Simulation summary

Formula & Case & Method & Remark & Bond dissociation energy at 0 K [eV] \\
\hline
gas-phase dissociation MoO₂Cl₂(thf) → MoOCl₂(thf) + O & thf: tetrahydrofuran & PBE0-D3(BJ)//ωB97X-D3(BJ) & not checked against measurements; a ground state's spin is unsure & 5.38 \\
gas-phase dissociation Pd(NH₂)(hfac) → Pd(NH₂) + hfac & hfac: hexafluoroacetylacetonato & B2GP-PLYP-D3(BJ)//ωB97X-D3(BJ) & not checked against measurements & 3.45 \\
gas-phase dissociation GaF3(OMe2) → GaF3 + Me2O & - & CCSD(T)//ωB97X-D3(BJ) & not checked against measurements & 1.36 \\
gas-phase dissociation Cu(acac)(PMe3) → Cu(acac) + PMe3 & acac: acetylacetonato & ωB97M-V//ωB97X-D3(BJ) & not checked against measurements & 1.73 \\
the gas-phase dissociation MgCl(NiPr2) → Mg(NiPr2) + Cl & - & ωB97M-V//ωB97X-D3(BJ) & not checked against measurements & 5.04 \\
gas-phase dissociation Ti(NMe2)3(OSiH3) → Ti(NMe2)2(OSiH3) + NMe2 & - & ωB97M-V//ωB97X-D3(BJ) & not checked against measurements & 3.20 \\
gas-phase dissociation Si(GeH3)(NMe2)3 → Si(GeH3)(NMe2)2 + NMe2 & - & ωB97M-V//ωB97X-D3(BJ) & not checked against measurements & 4.05 \\
gas-phase dissociation TePh2 → TePh + Ph & - & ωB97M-V//ωB97X-D3(BJ) & not checked against measurements & 2.65 \\
gas-phase dissociation TeMe(OSiMe3) → TeMe + OSiMe3 & - & ωB97M-V//ωB97X-D3(BJ) & not checked against measurements & 2.72 \\
the gas-phase dissociation SnEt2Cl → SnEtCl + C2H5 & - & CCSD(T)//ωB97X-D3(BJ) & not checked against measurements & 1.25 \\
gas-phase dissociation NbCl5(NHMe2) → NbCl4(NHMe2) + Cl & - & B2GP-PLYP-D3(BJ)//ωB97X-D3(BJ) & not checked against measurements & 3.02 \\
the gas-phase dissociation Ru(allyl)Cl(CO) → Ru(allyl)Cl + CO & - & CCSD(T)//ωB97X-D3(BJ) & not checked against measurements; some of this molecule's thresholds have a large triples correction & 2.09 \\